DFT results

KLi2F3 [Immm], -1.6% biaxial strain in the (010) plane | hybrid DFT (HSE06) | lattice constant a 3.418 Å | unit cell dimension b 4.117 Å | c lattice constant 9.759 Å | D_calc 2.659 g/cm³ | average nearest-neighbour interatomic distance 2.014 Å | shortest K–neighbor distance in the first coordination shell 2.676 Å
ordered Si0.5Ge0.5 [C2/m], pressurized to 2 GPa | DFT (r2SCAN) | lattice constant a 12.91 Å | unit cell dimension b 3.897 Å | c lattice constant 6.740 Å | D_calc 4.006 g/cm³ | average nearest-neighbour interatomic distance 2.359 Å | Si-site bond length averaged over the 4 nearest neighbours 2.367 Å
ordered La2P0.5Sb0.5Bi [P2/m] | DFT (r2SCAN) | lattice constant a 7.947 Å | unit cell dimension b 4.575 Å | c lattice constant 7.964 Å | D_calc 6.844 g/cm³ | average nearest-neighbour interatomic distance 3.190 Å | angle β between the conventional lattice vectors a and c 109.3 °
ordered Ga0.75Al0.25P0.75As0.25 [Pmm2] | hybrid DFT (HSE06) | lattice constant a 3.903 Å | unit cell dimension b 3.904 Å | c lattice constant 11.04 Å | D_calc 3.988 g/cm³ | average nearest-neighbour interatomic distance 2.382 Å
Ba5SSe4 [Immm] | DFT (r2SCAN) | lattice constant a 4.666 Å | unit cell dimension b 6.607 Å | c lattice constant 23.35 Å | D_calc 4.774 g/cm³ | average nearest-neighbour interatomic distance 3.282 Å
ordered Sr0.8Ca0.2S [I4/mmm] | DFT (r2SCAN) | lattice constant a 4.233 Å | c lattice constant 29.86 Å | D_calc 3.420 g/cm³ | average nearest-neighbour interatomic distance 2.945 Å
Sr2MnSnO6 [I4/m] | hybrid DFT (HSE06) | lattice constant a 5.508 Å | c lattice constant 7.900 Å | D_calc 6.164 g/cm³ | average nearest-neighbour interatomic distance 2.050 Å | shortest O–neighbor distance in the first coordination shell 1.897 Å | longest O bond length in the first coordination shell 2.047 Å
Co4AlIn2Ge [Pmmm], +4.5% isotropic strain within the (001) plane | DFT (r2SCAN) | lattice constant a 3.137 Å | unit cell dimension b 4.414 Å | c lattice constant 8.184 Å | D_calc 8.281 g/cm³ | average nearest-neighbour interatomic distance 2.545 Å | shortest Co–neighbor distance in the first coordination shell 2.469 Å
MoIr5 [Cmmm], pressurized to 16 GPa | DFT (r2SCAN) | lattice constant a 3.809 Å | unit cell dimension b 11.38 Å | c lattice constant 3.822 Å | D_calc 21.19 g/cm³ | average nearest-neighbour interatomic distance 2.658 Å | shortest Ir–neighbor distance in the first coordination shell 2.645 Å
LaNbO4 [I41/amd] | hybrid DFT (HSE06) | lattice constant a 7.582 Å | c lattice constant 6.857 Å | D_calc 4.984 g/cm³ | average nearest-neighbour interatomic distance 1.940 Å | average nearest-neighbor distance around Nb (CN = 4) 1.837 Å; vs experiment: LaNbO4 (monoclinic, C2/c): density = 5.906 g/cm³ (powder, X-ray density, XRD unit cell)
In4AlGaP2As4 [Cm], +0.75% isotropic strain within the (001) plane | hybrid DFT (HSE06) | lattice constant a 21.86 Å | unit cell dimension b 4.201 Å | c lattice constant 7.200 Å | D_calc 4.894 g/cm³ | average nearest-neighbour interatomic distance 2.521 Å | shortest As–neighbor distance in the first coordination shell 2.460 Å
Mg6ZnO7 [I4/mmm], +1.6% isotropic strain within the (110) plane | DFT (r2SCAN) | lattice constant a 2.984 Å | c lattice constant 29.93 Å | D_calc 4.029 g/cm³ | average nearest-neighbour interatomic distance 2.082 Å | shortest Zn–neighbor distance in the first coordination shell 2.082 Å | longest Zn bond length in the first coordination shell 2.173 Å